Simulation summary

When Al4PbV7C4 (Cm, no. 8) (two solute atoms near each other) is calculated with DFT (PBEsol), the minimum Pb–Pb separation is 3.169 angstrom.